- amorphous SiO2/HfO2 with an oxide layer of 75% W and 25% Cs: r²SCAN (remark: a learned potential made the glass) threshold shift -0.768 V, added thickness 4.31 Å, energy per cation from its crystalline oxide -0.684 eV
- high-temperature BaSiO3(001) grown on cubic InP(110): r²SCAN+rVV10 with HSE06 band edges valence offset (film less substrate) -2.35 eV, conduction offset (film less substrate) 2.73 eV